- Zr3GeS2Se6 (P1, No. 1): PET-MAD-S 1.6 (machine-learned potential) (remark: doubtful: it includes the strain energy of another functional's geometry) E_mix (ref. Zr2SSe3 and Ge2SSe3, both P-1) 49.13 meV/atom
- ZrGeSSe3 (P1): PET-MAD-S 1.6 (machine-learned potential) (remark: doubtful: it includes the strain energy of another functional's geometry) E_mix (ref. Zr2SSe3 and Ge2SSe3, both P-1) 53.63 meV/atom